{"formula": "Zr₄AlGe (zirconium aluminum germanide)", "sg": "No. 97", "xc": "r²SCAN", "remark": "without LO-TO splitting", "highest-frequency Γ mode without LO–TO splitting [1/cm]": 323}
{"formula": "BaMg₂O₃ (barium magnesium oxide)", "sg": "No. 71", "case": "(100) in-plane biaxial strain of -0.8%", "xc": "r²SCAN", "lowest zone-center optical phonon frequency (negative if imaginary) [1/cm]": 113.2, "average lattice thermal conductivity at 300 K [W/(m K)]": 10.59, "directionally averaged lattice thermal conductivity at 300 K without isotope scattering [W/(m K)]": 10.82}
{"formula": "2H-SiC", "case": "(112̄0) in-plane biaxial strain of +2.4%", "xc": "PBEsol", "E_strained − E_unstrained [meV per atom]": 19.91, "mean in-plane stress (negative in compression) [GPa]": 12.41}
{"formula": "ordered GaP₀.₅As₀.₅", "sg": "No. 12", "xc": "r²SCAN", "a-axis lattice constant [Å]": 13.18, "lattice parameter b [Å]": 3.926, "c [Å]": 6.801, "ρ_calc [g cm⁻³]": 4.701, "average nearest-neighbor distance ⟨dNN⟩ [Å]": 2.355, "conventional unit cell angle β [°]": 99.86}
{"formula": "Zr₃TiBi₂P₂ (zirconium titanium bismuth phosphide)", "sg": "No. 156", "xc": "PBEsol", "E_f [eV atom⁻¹]": -1.01}
{"formula": "Cu3AsTe2Se2", "sg": "C2", "case": "+3% uniaxial strain along [001]", "xc": "SevenNet-l3i5 (machine-learned potential)", "lowest zone-center optical phonon frequency (negative if imaginary) [1/cm]": 45.27}
{"formula": "Cs₂Na₂HgAs₂ (cesium sodium mercury arsenide)", "sg": "No. 166", "xc": "LDA", "V/N [Å³/atom]": 34.6}
{"formula": "ZrFe₂Ga intermetallic", "sg": "No. 225", "xc": "PBEsol", "remark": "without LO-TO splitting", "highest-frequency Γ mode without LO–TO splitting [1/cm]": 254}